Q: What does LDA give for CuFe2Zr3 (No. 123)?
A: The power reflection coefficient at 589 nm is 58.88 %, the refractive index n (λ = 589 nm) is 3.511, the optical extinction coefficient at a wavelength of 589 nm is 3.716, the refractive index n (λ = 193 nm) is 1.049 and the optical extinction coefficient at a wavelength of 193 nm is 2.448.

Task: estimate the HSE06 result for C4CuN6 (No. 136).
Answer: power reflection coefficient at 589 nm 7.103 %, refractive index n (λ = 589 nm) 1.727, optical extinction coefficient at a wavelength of 589 nm 0.000, refractive index n (λ = 193 nm) 2.065 and optical extinction coefficient at a wavelength of 193 nm 0.080

Q: What does PBEsol give for As3Sr (No. 12)?
A: The power reflection coefficient at 589 nm is 46.16 %, the refractive index n (λ = 589 nm) is 4.438, the optical extinction coefficient at a wavelength of 589 nm is 1.844, the refractive index n (λ = 193 nm) is 1.343 and the optical extinction coefficient at a wavelength of 193 nm is 2.236.

Q: What does r2SCAN give for HfN4Ti2Zr3 (No. 8)?
A: The power reflection coefficient at 589 nm is 51.68 %, the refractive index n (λ = 589 nm) is 2.873, the optical extinction coefficient at a wavelength of 589 nm is 2.964, the refractive index n (λ = 193 nm) is 2.122 and the optical extinction coefficient at a wavelength of 193 nm is 1.630.

Q: What does r2SCAN give for Ga5N3Se3 (No. 25)?
A: The power reflection coefficient at 589 nm is 24.34 %, the refractive index n (λ = 589 nm) is 2.919, the optical extinction coefficient at a wavelength of 589 nm is 0.269, the refractive index n (λ = 193 nm) is 2.404 and the optical extinction coefficient at a wavelength of 193 nm is 2.066.

Q: What does MS0 give for MgHfRhGa (F-43m) (remark: doubtful: the k-mesh, or the interpolation on it, may be too coarse)?
A: The power reflection coefficient at 589 nm is 40.04 %, the refractive index n (λ = 589 nm) is 3.165 and the optical extinction coefficient at a wavelength of 589 nm is 1.941.

Task: estimate the TASK result for a neutral cadmium vacancy defect in CdO (No. 223) (supercell size: 24 atoms).
Answer: power reflection coefficient at 589 nm 2.782 %, refractive index n (λ = 589 nm) 1.376, optical extinction coefficient at a wavelength of 589 nm 0.128, refractive index n (λ = 193 nm) 1.499 and optical extinction coefficient at a wavelength of 193 nm 0.270

Task: estimate the HSE06+BSE result for Be8S7O (Imm2).
Answer: power reflection coefficient at 589 nm 15.87 % and refractive index n (λ = 589 nm) 2.325

Q: What does rev-vdW-DF2 give for TaTiVSnS8 (P2/m)?
A: The power reflection coefficient at 589 nm is 37.64 %, the refractive index n (λ = 589 nm) is 2.779, the optical extinction coefficient at a wavelength of 589 nm is 1.883, the refractive index n (λ = 193 nm) is 1.841 and the optical extinction coefficient at a wavelength of 193 nm is 1.975.

Task: estimate the PBEsol result for Mo4Si3W2 (No. 5).
Answer: power reflection coefficient at 589 nm 53.62 %, refractive index n (λ = 589 nm) 4.491, optical extinction coefficient at a wavelength of 589 nm 2.929, refractive index n (λ = 193 nm) 1.186 and optical extinction coefficient at a wavelength of 193 nm 2.435

Task: estimate the PBEsol result for PtTiY (No. 189).
Answer: power reflection coefficient at 589 nm 52.87 %, refractive index n (λ = 589 nm) 2.913, optical extinction coefficient at a wavelength of 589 nm 3.068, refractive index n (λ = 193 nm) 1.194 and optical extinction coefficient at a wavelength of 193 nm 1.844

Q: What does HSE06+BSE give for Mg4O3Se (No. 221)?
A: The power reflection coefficient at 589 nm is 12.62 % and the refractive index n (λ = 589 nm) is 2.102.

Task: estimate the PBEsol result for an iron-for-tungsten substitution in O3W (No. 129) (12.5% Fe-doped) (remark: doubtful: the cell isn't fully relaxed).
Answer: power reflection coefficient at 589 nm 22.35 %, refractive index n (λ = 589 nm) 2.687, optical extinction coefficient at a wavelength of 589 nm 0.497, refractive index n (λ = 193 nm) 0.712 and optical extinction coefficient at a wavelength of 193 nm 0.941

Q: What does PBEsol give for a calcium-for-silver substitution in AgAlS2 (No. 156) (25% Ca-doped)?
A: The power reflection coefficient at 589 nm is 18.98 %, the refractive index n (λ = 589 nm) is 2.523, the optical extinction coefficient at a wavelength of 589 nm is 0.211, the refractive index n (λ = 193 nm) is 2.255 and the optical extinction coefficient at a wavelength of 193 nm is 2.088.

Q: What does r2SCAN give for ordered Mg0.5Cd0.5Te (No. 123)?
A: The power reflection coefficient at 589 nm is 33.11 %, the refractive index n (λ = 589 nm) is 3.674 and the optical extinction coefficient at a wavelength of 589 nm is 0.350.

Q: What does PBEsol give for NbSi4Ti4V (No. 83)?
A: The power reflection coefficient at 589 nm is 51.89 %, the refractive index n (λ = 589 nm) is 3.462, the refractive index n (λ = 193 nm) is 1.945 and the optical extinction coefficient at a wavelength of 193 nm is 2.429.

Task: estimate the r2SCAN result for ordered Ag2Te0.5Se2.5 (No. 87).
Answer: power reflection coefficient at 589 nm 53.08 %, refractive index n (λ = 589 nm) 2.949, optical extinction coefficient at a wavelength of 589 nm 3.090, refractive index n (λ = 193 nm) 1.111 and optical extinction coefficient at a wavelength of 193 nm 1.588

Task: estimate the LDA result for Ga3Hf (No. 69).
Answer: power reflection coefficient at 589 nm 55.78 %, refractive index n (λ = 589 nm) 5.391, optical extinction coefficient at a wavelength of 589 nm 2.814, refractive index n (λ = 193 nm) 1.086 and optical extinction coefficient at a wavelength of 193 nm 2.752

Task: estimate the r2SCAN result for PdNi2AuIn6 (Pm).
Answer: power reflection coefficient at 589 nm 57.42 %, refractive index n (λ = 589 nm) 3.484, optical extinction coefficient at a wavelength of 589 nm 3.553, refractive index n (λ = 193 nm) 0.940 and optical extinction coefficient at a wavelength of 193 nm 1.972

Task: estimate the r2SCAN result for Ag3CuPt6W2 (No. 107).
Answer: power reflection coefficient at 589 nm 58.06 %, refractive index n (λ = 589 nm) 2.912, optical extinction coefficient at a wavelength of 589 nm 3.531, refractive index n (λ = 193 nm) 1.402 and optical extinction coefficient at a wavelength of 193 nm 1.849

Q: What does r2SCAN give for S2Sn (No. 205)?
A: The power reflection coefficient at 589 nm is 42.18 %, the refractive index n (λ = 589 nm) is 3.632, the optical extinction coefficient at a wavelength of 589 nm is 1.915, the refractive index n (λ = 193 nm) is 1.587 and the optical extinction coefficient at a wavelength of 193 nm is 2.459.
In experiments on S2Sn (P-3m1), the refractive index is 2.85 (at 589 nm, middle principal value).

Task: estimate the r2SCAN result for a neutral lithium interstitial in ordered Hf0.25Zr0.75O2 (No. 121) (supercell size: 24 atoms).
Answer: power reflection coefficient at 589 nm 12.76 %, refractive index n (λ = 589 nm) 2.098, optical extinction coefficient at a wavelength of 589 nm 0.149, refractive index n (λ = 193 nm) 2.838 and optical extinction coefficient at a wavelength of 193 nm 0.787

Q: What does PBEsol give for Au3PdW (No. 8)?
A: The power reflection coefficient at 589 nm is 55.31 %, the refractive index n (λ = 589 nm) is 4.330, the optical extinction coefficient at a wavelength of 589 nm is 3.216, the refractive index n (λ = 193 nm) is 1.463 and the optical extinction coefficient at a wavelength of 193 nm is 2.002.

Task: estimate the PBEsol result for AgAuS8V4 (No. 8).
Answer: power reflection coefficient at 589 nm 41.29 %, refractive index n (λ = 589 nm) 3.811, refractive index n (λ = 193 nm) 1.408 and optical extinction coefficient at a wavelength of 193 nm 1.919